[rev-vdW-DF2] monolayer BN on a polar monolayer of α-In2Se3-type Al2Se3, √7×√7 on √3×√3 cells, rotated by 11°, the polar layer strained to fit, the polar layer's dipole away from BN, which lies on its sixfold side (remark: not checked against measurements): VBM energy with the top-side vacuum level set to zero = -6.015 eV, conduction band edge with respect to the vacuum level above the slab = -4.979 eV
[rev-vdW-DF2 with spin-orbit coupling] parallel bilayer of WSi2N4 on MoSi2N4 in AbBcBbA BcCaCcB stacking, stacking listed bottom to top, anions in uppercase, layers strained to a common in-plane lattice constant (remark: not checked against measurements): zone-center VBM energy with the top-side vacuum level set to zero = -5.357 eV, proportion of the valence-band-edge state localised in layer 1 from the bottom = 26 %, proportion of the valence-band-edge state localised in layer 2 from the bottom = 74 %, CBM energy at the K point referenced to the top-surface vacuum level = -3.709 eV, projected weight of the lowest-energy conduction band state on layer 1 from the bottom = 100 %, projected weight of the lowest-energy conduction band state on layer 2 from the bottom = 0.00 %
[rev-vdW-DF2] 2L HfSe2 with antiparallel AbC-AcB stacking order, vertical pressure Pz = 4 GPa, site labels in bottom-up order, uppercase anions (remark: not checked against measurements): VBM energy with the top-side vacuum level set to zero = -5.582 eV, conduction band edge with respect to the vacuum level above the slab = -5.159 eV
[rev-vdW-DF2] a stack of MoSe2, MoSe2 and WSe2 (bottom to top) in AbA BaB AbA stacking, sites lettered from the bottom, anions in capitals, strained to a common lattice (remark: not checked against measurements): VBM energy with the top-side vacuum level set to zero = -5.220 eV, conduction band edge with respect to the vacuum level above the slab = -4.201 eV
[PBEsol with spin-orbit coupling] an SnS-type monolayer of SnSe, at +4% strain along the armchair axis with the other axis held, relaxed from a polar start (remark: not checked against measurements): valence band maximum relative to the vacuum above (at 0.80 of the way from Γ to X) = -4.366 eV, energy of the conduction band bottom at 0.84 of the Γ-to-Y line with the top-side vacuum level set to zero = -3.659 eV
[HSE06 on r2SCAN+rVV10 geometries] 5-layer stack of MoS2 in AbA BaB CbC BaB AbA stacking, anion positions in capital letters, lowest atomic plane first (remark: not checked against measurements): zone-center VBM energy with the top-side vacuum level set to zero = -5.775 eV, proportion of the valence-band-edge state localised in layer 1 from the bottom = 6 %, proportion of the valence-band-edge state localised in layer 2 from the bottom = 26 %, proportion of the valence-band-edge state localised in layer 3 from the bottom = 36 %, proportion of the valence-band-edge state localised in layer 4 from the bottom = 26 %, proportion of the valence-band-edge state localised in layer 5 from the bottom = 6 %
[LDA] few-layer WSe2 (5 layers, stacking order AbA-BcB-AbA-CaC-AcA), anion positions in capital letters, lowest atomic plane first (remark: not checked against measurements): VBM energy with the top-side vacuum level set to zero = -4.985 eV, conduction band edge with respect to the vacuum level above the slab = -4.052 eV
[LDA] a parallel bilayer of PtSe2 on GaSe in AbbA CaB stacking, sites lettered from the bottom, anions in capitals, strained to a common lattice (remark: not checked against measurements): VBM energy with the top-side vacuum level set to zero = -5.520 eV, conduction band edge with respect to the vacuum level above the slab = -4.489 eV
[optB86b-vdW] stack of α-In2Se3 (fourfold side up), α-In2Se3 (fourfold side down) and α-In2Se3 (fourfold side down) (bottom to top) in AcBbA BcCaB CaAbC stacking, anion positions in capital letters, lowest atomic plane first (remark: not checked against measurements; rough, as the gap is nearly or fully closed): VBM energy with the top-side vacuum level set to zero = -6.441 eV, conduction band edge with respect to the vacuum level above the slab = -6.518 eV
[HSE06 on r2SCAN+rVV10 geometries] rhombohedral-stacked WS2 bilayer in the AbA BcB configuration, anion positions in capital letters, lowest atomic plane first (remark: not checked against measurements): zone-center VBM energy with the top-side vacuum level set to zero = -5.764 eV, proportion of the valence-band-edge state localised in layer 1 from the bottom = 47 %, proportion of the valence-band-edge state localised in layer 2 from the bottom = 53 %, CBM energy at the K point referenced to the top-surface vacuum level = -3.852 eV, projected weight of the lowest-energy conduction band state on layer 1 from the bottom = 100 %, projected weight of the lowest-energy conduction band state on layer 2 from the bottom = 0.00 %
[rev-vdW-DF2] 2L PtSe2 with antiparallel AbC-AcB stacking order, biaxially strained by +4%, stacking written from the bottom layer up, anion sites capitalized (remark: not checked against measurements): VBM energy with the top-side vacuum level set to zero = -5.237 eV, conduction band edge with respect to the vacuum level above the slab = -4.907 eV
[rev-vdW-DF2] 2L HfS2 with antiparallel AbC-AcB stacking order, biaxially strained by +4%, stacking written from the bottom layer up, anion sites capitalized (remark: not checked against measurements): VBM energy with the top-side vacuum level set to zero = -6.658 eV, conduction band edge with respect to the vacuum level above the slab = -5.202 eV